{"compound": "Mg3AgZn8", "space_group": "#160", "method": "r2SCAN", "shear modulus G [GPa]": 44.5, "modulus of elasticity [GPa]": 113, "Poisson's ratio (μ)": 0.27, "ρ [g/cc]": 6.20, "bulk modulus (K) [GPa]": 81.3, "universal anisotropy": 0.50}
{"compound": "half-Heusler TaRhSn", "method": "r2SCAN", "shear modulus G [GPa]": 76.4, "modulus of elasticity [GPa]": 201, "Poisson's ratio (μ)": 0.31, "ρ [g/cc]": 11.5, "bulk modulus (K) [GPa]": 181, "universal anisotropy": 0.03}
{"compound": "CaCrFeP2", "space_group": "#119", "method": "r2SCAN", "shear modulus G [GPa]": 46.6, "modulus of elasticity [GPa]": 111, "Poisson's ratio (μ)": 0.19, "ρ [g/cc]": 4.23, "bulk modulus (K) [GPa]": 54.1, "universal anisotropy": 1.1}
{"compound": "Dy2CoGa8", "space_group": "#123", "method": "r2SCAN", "shear modulus G [GPa]": 53.8, "modulus of elasticity [GPa]": 134, "Poisson's ratio (μ)": 0.24, "ρ [g/cc]": 8.09, "bulk modulus (K) [GPa]": 87.2, "universal anisotropy": 0.06}